{"compound": "TaP", "space_group": "I41md", "system": "+1.6% uniaxial strain along [110]", "method": "HISS+SOC", "E_strained − E_unstrained [meV atom⁻¹]": 5.313, "uniaxial stress (tension positive) [GPa]": 6.816}
{"compound": "FHNiO", "space_group": "R3m, #160", "system": "magnetic configuration: parallel", "method": "MGGAC", "maximum site-projected spin moment [Bohr magnetons]": 1.740}
{"compound": "YSO", "space_group": "P1", "method": "DFT (PBEsol)", "reciprocal of the direction-averaged inverse hole effective mass [m0]": 1.564, "energy difference ΔE with respect to the Cm arrangement having 82% dissimilar-atom pairs [meV atom⁻¹]": -144.2}
{"compound": "trimanganese silicide", "space_group": "Pm-3n, #223", "system": "at 6 GPa", "method": "DFT (PBEsol)", "density of states within about 0.2 eV of the Fermi energy [states/eV per atom]": 1.386, "spin polarization near the Fermi level [%]": 32.48, "maximum site-projected spin moment [Bohr magnetons]": 0.489, "measured": "Mn3Si (D0_3, Fm-3m) at ambient pressure: ordered moment = 1.72 μB (for Mn, 4.2 K, C site)"}
{"compound": "CoGeLa2Si", "space_group": "Cm, #8", "method": "N12", "density of states within about 0.2 eV of the Fermi energy [states/eV per atom]": 0.852}
{"compound": "C2H2N6O4", "space_group": "P2_1/c, #14", "system": "at 2 GPa", "method": "HSE06+D3(BJ)", "theoretical minimum vertical band gap [eV]": 4.822}
{"compound": "AgCl6CoK2", "space_group": "P-3m1, #164", "method": "DFT (PBEsol)", "remark": "doubtful", "ε_s": 7.8}
{"compound": "C2CdZr3", "space_group": "P6_3/mmc, #194", "method": "SOGGA", "theoretical E_gap [eV]": 0.00}
{"compound": "As3K2PRu4", "space_group": "Amm2, #38", "method": "HSE06 hybrid DFT", "mean atomic volume [A^3/atom]": 21.4}
{"compound": "Mg3SnSi2O8", "space_group": "C2/m", "system": "-2% biaxial strain in the (100) plane", "method": "r2SCAN meta-GGA", "reciprocal of the direction-averaged inverse hole effective mass [m0]": 2.488, "E_strained − E_unstrained [meV atom⁻¹]": 6.298, "average in-plane stress (tensile positive) [GPa]": -3.986}
{"compound": "Cd5S2Te4Zn", "space_group": "Cm, #8", "system": "-1.5% isotropic strain within the (001) plane", "method": "MN15", "theoretical E_gap [eV]": 2.32}
{"compound": "Cl6InW", "space_group": "F-43m, #216", "method": "r2SCAN meta-GGA", "density [g cm⁻³]": 3.649, "⟨d_NN⟩ [angstrom]": 2.468, "a-axis length [angstrom]": 9.763, "⟨d⟩ from the In site to its 12 NNs [angstrom]": 3.454}